{"formula": "Cs4CrSeS3", "sg": "Cm", "xc": "PET-OMat-S (machine-learned potential)", "isotropic shear modulus μ (Hill approximation) [GPa]": 5.37, "E_Hill [GPa]": 14.09, "largest normal-mode wavenumber at the simulation cell's Brillouin-zone center [1/cm]": 383.3, "ΔH_mix relative to Cs4CrSe4 (I-42m) and Cs4CrS4 (I-42m) [meV atom⁻¹]": -0.051, "Hill-averaged Poisson ratio": 0.313, "isotropic aggregate V_P [km/s]": 2.355}